[DFT-r2SCAN] Si (Fd-3m), ordered alloy with As on 1 of 16 Si sites, neutral Si15As cell of symmetry F-43m, in shear on (111) along [11-2], other stresses relaxed: deformation energy (1.4% strain in shear) = 0.5 meV/atom, deformation energy (3.5% strain in shear) = 3.0 meV/atom, deformation energy (7% strain in shear) = 10.9 meV/atom, deformation energy (10.5% strain in shear) = 23.3 meV/atom, deformation energy (14% strain in shear) = 40.6 meV/atom, deformation energy (17.5% strain in shear) = 63.2 meV/atom
[DFT-r2SCAN] AlN (P63mc), wurtzite structure, in tension along [0001], other stresses relaxed: strain energy at 15% tensile strain = 237.0 meV/atom, strain energy at 15.8% tensile strain = 257.1 meV/atom, strain energy at 17.5% tensile strain = 304.0 meV/atom, strain energy at 20% tensile strain = 366.3 meV/atom
[DFT-r2SCAN] Si3N4 (P63/m), β-Si3N4-type structure, in shear on (01-10) along [2-1-10], other stresses relaxed: deformation energy (1.4% strain in shear) = 0.8 meV/atom, deformation energy (3.5% strain in shear) = 4.9 meV/atom, deformation energy (7% strain in shear) = 19.5 meV/atom, deformation energy (10.5% strain in shear) = 44.1 meV/atom, deformation energy (14% strain in shear) = 78.5 meV/atom, deformation energy (17.5% strain in shear) = 122.1 meV/atom
[DFT-r2SCAN] CoSi2 (cobalt disilicide) (Fm-3m, #225), C1 (fluorite) structure, fully relaxed tensile deformation in the [221] direction: strain energy at 1% tensile strain = 0.9 meV/atom, strain energy at 2.5% tensile strain = 5.6 meV/atom, strain energy at 5% tensile strain = 21.8 meV/atom, strain energy at 7.5% tensile strain = 46.3 meV/atom, strain energy at 8.8% tensile strain = 60.0 meV/atom, strain energy at 10% tensile strain = 73.6 meV/atom
[DFT-r2SCAN] NiAl (nickel monoaluminide) (Pm-3m, #221), under (112)[-1-11] shear, all other stress components relaxed: deformation energy (1.4% strain in shear) = 0.4 meV/atom, deformation energy (3.5% strain in shear) = 2.2 meV/atom, deformation energy (7% strain in shear) = 8.1 meV/atom, deformation energy (10.5% strain in shear) = 17.0 meV/atom, deformation energy (14% strain in shear) = 28.2 meV/atom, deformation energy (17.5% strain in shear) = 41.3 meV/atom
[DFT-r2SCAN] GaAs (F-43m), ordered alloy with Al on 1 of 4 Ga sites, neutral Ga3AlAs4 cell of symmetry P-43m, in tension along [111], other stresses relaxed: strain energy at 1% tensile strain = 1.0 meV/atom, strain energy at 2.5% tensile strain = 6.1 meV/atom, strain energy at 5% tensile strain = 23.5 meV/atom, strain energy at 7.5% tensile strain = 51.1 meV/atom, strain energy at 10% tensile strain = 86.9 meV/atom, strain energy at 12.5% tensile strain = 128.9 meV/atom
[DFT-r2SCAN] Al2O3 (aluminum oxide) (R-3c, #167), corundum-type, under uniaxial compressive stress along [10-10]: strain energy at 0.8% compressive strain = 0.8 meV/atom, strain energy at 2% compressive strain = 4.8 meV/atom, strain energy at 4% compressive strain = 19.9 meV/atom, strain energy at 6% compressive strain = 46.5 meV/atom, strain energy at 8% compressive strain = 85.8 meV/atom, strain energy at 10% compressive strain = 139.0 meV/atom
[DFT-r2SCAN] Mo (molybdenum) (Im-3m, #229), tensile loading in the [221] direction, uniaxial stress state: strain energy at 15% tensile strain = 217.9 meV/atom, strain energy at 17.5% tensile strain = 280.1 meV/atom, strain energy at 20% tensile strain = 347.4 meV/atom
[DFT-r2SCAN] LiTaO3 (lithium tantalate) (R3c, #161), LiNbO3 prototype, fully relaxed shear in the (01-12)[01-1-1] slip system: deformation energy (1.4% strain in shear) = 0.5 meV/atom, deformation energy (3.5% strain in shear) = 3.3 meV/atom, deformation energy (7% strain in shear) = 13.2 meV/atom, deformation energy (10.5% strain in shear) = 29.4 meV/atom, deformation energy (12.2% strain in shear) = 39.7 meV/atom, deformation energy (14% strain in shear) = 51.2 meV/atom
[DFT-r2SCAN] SiC (silicon carbide) (P6_3mc, #186), polytype 4H, shear plane (0001), shear direction [2-1-10], other σij = 0: deformation energy (1.4% strain in shear) = 1.1 meV/atom, deformation energy (3.5% strain in shear) = 6.8 meV/atom, deformation energy (7% strain in shear) = 27.0 meV/atom, deformation energy (10.5% strain in shear) = 60.2 meV/atom, deformation energy (14% strain in shear) = 105.2 meV/atom, deformation energy (17.5% strain in shear) = 160.8 meV/atom
[DFT-r2SCAN] Ru (ruthenium metal) (P6_3/mmc, #194), isotropic in-plane tensile strain, (0001) orientation, out-of-plane lattice spacing optimized: strain energy at 0.8% biaxial strain = 3.5 meV/atom, strain energy at 2% biaxial strain = 21.5 meV/atom, strain energy at 4% biaxial strain = 80.6 meV/atom, strain energy at 6% biaxial strain = 168.3 meV/atom, strain energy at 8% biaxial strain = 276.0 meV/atom, strain energy at 10% biaxial strain = 396.2 meV/atom
[DFT-r2SCAN] BN (boron nitride) (F-43m, #216), under (111)[11-2] shear, all other stress components relaxed: deformation energy (21% strain in shear) = 242.8 meV/atom, deformation energy (24.5% strain in shear) = 318.2 meV/atom, deformation energy (28% strain in shear) = 399.3 meV/atom, deformation energy (30.6% strain in shear) = 463.8 meV/atom, deformation energy (31.5% strain in shear) = 483.2 meV/atom, deformation energy (32.4% strain in shear) = 500.3 meV/atom
[DFT-r2SCAN] SiO2 (silicon dioxide) (P3_121, #152), alpha-quartz form, [2-1-10] tensile test, cell otherwise relaxed: strain energy at 1% tensile strain = 0.3 meV/atom, strain energy at 2.5% tensile strain = 1.9 meV/atom, strain energy at 5% tensile strain = 7.8 meV/atom, strain energy at 7.5% tensile strain = 18.6 meV/atom, strain energy at 10% tensile strain = 35.4 meV/atom, strain energy at 12.5% tensile strain = 58.7 meV/atom
[DFT-r2SCAN] HfO2 (hafnia) (P2_1/c, #14), monoclinic baddeleyite phase, a < b < c, β = 100°, strained along the (100) normal, all other strain components zero: strain energy at 1.2% tensile strain = 1.9 meV/atom, strain energy at 3% tensile strain = 11.8 meV/atom, strain energy at 6% tensile strain = 46.8 meV/atom, strain energy at 9% tensile strain = 102.5 meV/atom
[DFT-r2SCAN] GaN (gallium(III) nitride) (P6_3mc, #186), ordered alloy with indium at a site fraction x = 1/4 on the gallium sublattice, wurtzite phase, neutral Ga3InN4 cell with P3m1 symmetry, In ordered in complete (0001) layers, under uniaxial tensile stress along [0001]: strain energy at 1% tensile strain = 1.2 meV/atom, strain energy at 2.5% tensile strain = 7.7 meV/atom, strain energy at 5% tensile strain = 30.3 meV/atom, strain energy at 7.5% tensile strain = 66.4 meV/atom, strain energy at 10% tensile strain = 114.1 meV/atom, strain energy at 12.5% tensile strain = 170.1 meV/atom
[DFT-r2SCAN] Cu (Fm-3m), in compression along [111], other stresses relaxed: strain energy at 12% compressive strain = 129.1 meV/atom